{"compound": "the gas-phase reaction [Ag(NEt2)]2 → 2 Ag(NEt2)", "method": "PBE0-D3(BJ)", "remark": "not checked against measurements", "dissociation enthalpy at 298 K [kJ/mol]": 193.7, "reaction entropy at 298 K and 1 bar [J/(mol K)]": 205}
{"compound": "the reaction SiN* → N* + Si* on Al-terminated RuAl(100)", "method": "r2SCAN+rVV10//rev-vdW-DF2", "remark": "the same calculation in rev-vdW-DF2 missed its lab check", "activation barrier from the adsorbed reactant [eV]": 1.28}